DFT results

formula  symmetry  functional  remark  energy of mixing from GeSiO4 and SnSiO4 in the Pmmm structure [meV/atom]
SnGeSi₂O₈  Pmmm  PBEsol  doubtful: the cell and its end members may not have kept one structure  12.22